First-principles data

Calculations on gaseous Ni(PF3)4 (name: tetrakis(trifluorophosphine)nickel) with binary-encounter-Bethe (BEB) theory on G0W0 levels//ωB97X-D3(BJ) (remark: not checked against measurements) yield an electron-impact ionization rate coefficient (Maxwellian electrons, kT = 2 eV) of 2.6e-16 m³/s, an electron-impact ionization rate coefficient (Maxwellian electrons, kT = 3 eV) of 2.2e-15 m³/s, an electron-impact ionization rate coefficient (Maxwellian electrons, kT = 5 eV) of 1.7e-14 m³/s and an electron-impact ionization rate coefficient (Maxwellian electrons, kT = 10 eV) of 1.2e-13 m³/s. Calculations on gaseous HfCp(OH) (name: (cyclopentadienyl)(hydroxo)hafnium) with binary-encounter-Bethe (BEB) theory on G0W0 levels//ωB97X-D3(BJ) (remark: not checked against measurements; spin-contaminated) yield an electron-impact ionization rate coefficient (Maxwellian electrons, kT = 2 eV) of 2.9e-15 m³/s, an electron-impact ionization rate coefficient (Maxwellian electrons, kT = 3 eV) of 1.2e-14 m³/s, an electron-impact ionization rate coefficient (Maxwellian electrons, kT = 5 eV) of 4.8e-14 m³/s and an electron-impact ionization rate coefficient (Maxwellian electrons, kT = 10 eV) of 1.8e-13 m³/s. Calculations on gaseous WOCl4(NHMe2) (name: tetrachloro(dimethylamine)oxotungsten) with binary-encounter-Bethe (BEB) theory on G0W0 levels//ωB97X-D3(BJ) (remark: not checked against measurements) yield an electron-impact ionization rate coefficient (Maxwellian electrons, kT = 2 eV) of 4.9e-16 m³/s, an electron-impact ionization rate coefficient (Maxwellian electrons, kT = 3 eV) of 4.8e-15 m³/s, an electron-impact ionization rate coefficient (Maxwellian electrons, kT = 5 eV) of 3.5e-14 m³/s and an electron-impact ionization rate coefficient (Maxwellian electrons, kT = 10 eV) of 1.9e-13 m³/s. With binary-encounter-Bethe (BEB) theory on G0W0 levels//ωB97X-D3(BJ), we obtain for gaseous SnCl(NMe2)2 (name: chlorobis(dimethylamido)tin) (remark: not checked against measurements) an electron-impact ionization rate coefficient (Maxwellian electrons, kT = 2 eV) of 1e-15 m³/s, an electron-impact ionization rate coefficient (Maxwellian electrons, kT = 3 eV) of 6.9e-15 m³/s, an electron-impact ionization rate coefficient (Maxwellian electrons, kT = 5 eV) of 3.9e-14 m³/s and an electron-impact ionization rate coefficient (Maxwellian electrons, kT = 10 eV) of 1.9e-13 m³/s. Calculations on gaseous CHBr3 (name: tribromomethane) with binary-encounter-Bethe (BEB) theory on G0W0 levels//ωB97X-D3(BJ) (remark: not checked against measurements) yield an electron-impact ionization rate coefficient (Maxwellian electrons, kT = 2 eV) of 4.5e-16 m³/s, an electron-impact ionization rate coefficient (Maxwellian electrons, kT = 3 eV) of 3.8e-15 m³/s, an electron-impact ionization rate coefficient (Maxwellian electrons, kT = 5 eV) of 2.4e-14 m³/s and an electron-impact ionization rate coefficient (Maxwellian electrons, kT = 10 eV) of 1.2e-13 m³/s. Calculations on gaseous MgPhCl (name: chloro(phenyl)magnesium) with binary-encounter-Bethe (BEB) theory on Hartree-Fock orbitals with an ωB97M-V threshold (remark: not checked against measurements) yield an electron-impact ionization rate coefficient (Maxwellian electrons, kT = 2 eV) of 6.8e-16 m³/s, an electron-impact ionization rate coefficient (Maxwellian electrons, kT = 3 eV) of 4.9e-15 m³/s, an electron-impact ionization rate coefficient (Maxwellian electrons, kT = 5 eV) of 2.9e-14 m³/s and an electron-impact ionization rate coefficient (Maxwellian electrons, kT = 10 eV) of 1.4e-13 m³/s. Calculations on gaseous Co(CO)2(NO)(thf) (name: dicarbonyl(nitrosyl)(tetrahydrofuran)cobalt) with binary-encounter-Bethe (BEB) theory on G0W0 levels//ωB97X-D3(BJ) (remark: not checked against measurements; spin-contaminated) yield an electron-impact ionization rate coefficient (Maxwellian electrons, kT = 2 eV) of 8.3e-16 m³/s, an electron-impact ionization rate coefficient (Maxwellian electrons, kT = 3 eV) of 5.2e-15 m³/s, an electron-impact ionization rate coefficient (Maxwellian electrons, kT = 5 eV) of 3e-14 m³/s and an electron-impact ionization rate coefficient (Maxwellian electrons, kT = 10 eV) of 1.6e-13 m³/s. Calculations on gaseous AsH(NMe2) (name: (dimethylamido)hydridoarsenic) with binary-encounter-Bethe (BEB) theory on G0W0 levels//ωB97X-D3(BJ) (remark: not checked against measurements) yield an electron-impact ionization rate coefficient (Maxwellian electrons, kT = 2 eV) of 8.1e-16 m³/s, an electron-impact ionization rate coefficient (Maxwellian electrons, kT = 3 eV) of 4.6e-15 m³/s, an electron-impact ionization rate coefficient (Maxwellian electrons, kT = 5 eV) of 2.3e-14 m³/s and an electron-impact ionization rate coefficient (Maxwellian electrons, kT = 10 eV) of 1e-13 m³/s. With binary-encounter-Bethe (BEB) theory on G0W0 levels//ωB97X-D3(BJ), we obtain for gaseous CF2=C=CF2 (name: tetrafluoroallene) (remark: not checked against measurements) an electron-impact ionization rate coefficient (Maxwellian electrons, kT = 2 eV) of 8.6e-17 m³/s, an electron-impact ionization rate coefficient (Maxwellian electrons, kT = 3 eV) of 8.4e-16 m³/s, an electron-impact ionization rate coefficient (Maxwellian electrons, kT = 5 eV) of 6.7e-15 m³/s and an electron-impact ionization rate coefficient (Maxwellian electrons, kT = 10 eV) of 4.4e-14 m³/s. With binary-encounter-Bethe (BEB) theory on G0W0 levels//ωB97X-D3(BJ), we obtain for gaseous Mo(OMe)4 (name: tetramethoxomolybdenum) (remark: not checked against measurements; a ground state's spin is unsure) an electron-impact ionization rate coefficient (Maxwellian electrons, kT = 2 eV) of 1.2e-15 m³/s, an electron-impact ionization rate coefficient (Maxwellian electrons, kT = 3 eV) of 7e-15 m³/s, an electron-impact ionization rate coefficient (Maxwellian electrons, kT = 5 eV) of 3.8e-14 m³/s and an electron-impact ionization rate coefficient (Maxwellian electrons, kT = 10 eV) of 1.8e-13 m³/s. Calculations on gaseous CS (name: carbon monosulfide) with binary-encounter-Bethe (BEB) theory on Hartree-Fock orbitals with an ωB97M-V threshold (remark: not checked against measurements) yield an electron-impact ionization rate coefficient (Maxwellian electrons, kT = 2 eV) of 9.3e-17 m³/s, an electron-impact ionization rate coefficient (Maxwellian electrons, kT = 3 eV) of 9.4e-16 m³/s, an electron-impact ionization rate coefficient (Maxwellian electrons, kT = 5 eV) of 6.8e-15 m³/s and an electron-impact ionization rate coefficient (Maxwellian electrons, kT = 10 eV) of 3.6e-14 m³/s. With binary-encounter-Bethe (BEB) theory on G0W0 levels//ωB97X-D3(BJ), we obtain for gaseous Ru(allyl)2 (name: bis(allyl)ruthenium) (remark: not checked against measurements; a ground state's spin is unsure) an electron-impact ionization rate coefficient (Maxwellian electrons, kT = 2 eV) of 1.8e-15 m³/s, an electron-impact ionization rate coefficient (Maxwellian electrons, kT = 3 eV) of 1e-14 m³/s, an electron-impact ionization rate coefficient (Maxwellian electrons, kT = 5 eV) of 4.9e-14 m³/s and an electron-impact ionization rate coefficient (Maxwellian electrons, kT = 10 eV) of 2.1e-13 m³/s. With binary-encounter-Bethe (BEB) theory on G0W0 levels//ωB97X-D3(BJ), we obtain for gaseous Co(OAc)3 (name: tris(acetato)cobalt) (remark: not checked against measurements) an electron-impact ionization rate coefficient (Maxwellian electrons, kT = 2 eV) of 3.3e-16 m³/s, an electron-impact ionization rate coefficient (Maxwellian electrons, kT = 3 eV) of 3.3e-15 m³/s, an electron-impact ionization rate coefficient (Maxwellian electrons, kT = 5 eV) of 2.5e-14 m³/s and an electron-impact ionization rate coefficient (Maxwellian electrons, kT = 10 eV) of 1.5e-13 m³/s. Calculations on gaseous TaF5(NHMe2) (name: (dimethylamine)pentafluorotantalum) with binary-encounter-Bethe (BEB) theory on G0W0 levels//ωB97X-D3(BJ) (remark: not checked against measurements) yield an electron-impact ionization rate coefficient (Maxwellian electrons, kT = 2 eV) of 7.5e-17 m³/s, an electron-impact ionization rate coefficient (Maxwellian electrons, kT = 3 eV) of 1.1e-15 m³/s, an electron-impact ionization rate coefficient (Maxwellian electrons, kT = 5 eV) of 1.1e-14 m³/s and an electron-impact ionization rate coefficient (Maxwellian electrons, kT = 10 eV) of 8.3e-14 m³/s. With binary-encounter-Bethe (BEB) theory on G0W0 levels//ωB97X-D3(BJ), we obtain for gaseous WFCl2 (name: dichlorofluorotungsten) (remark: not checked against measurements) an electron-impact ionization rate coefficient (Maxwellian electrons, kT = 2 eV) of 3.8e-16 m³/s, an electron-impact ionization rate coefficient (Maxwellian electrons, kT = 3 eV) of 2.9e-15 m³/s, an electron-impact ionization rate coefficient (Maxwellian electrons, kT = 5 eV) of 1.8e-14 m³/s and an electron-impact ionization rate coefficient (Maxwellian electrons, kT = 10 eV) of 9.3e-14 m³/s. Calculations on gaseous RhClBr2 (name: dibromochlororhodium) with binary-encounter-Bethe (BEB) theory on G0W0 levels//ωB97X-D3(BJ) (remark: not checked against measurements; a ground state's spin is unsure) yield an electron-impact ionization rate coefficient (Maxwellian electrons, kT = 2 eV) of 5.6e-16 m³/s, an electron-impact ionization rate coefficient (Maxwellian electrons, kT = 3 eV) of 4.6e-15 m³/s, an electron-impact ionization rate coefficient (Maxwellian electrons, kT = 5 eV) of 2.8e-14 m³/s and an electron-impact ionization rate coefficient (Maxwellian electrons, kT = 10 eV) of 1.4e-13 m³/s.